DFT results

With HSE03, we obtain for Ge<sub>2</sub>Al<sub>2</sub>S<sub>5</sub> (P-3m1, trigonal) a calculated band gap of 0.00 eV.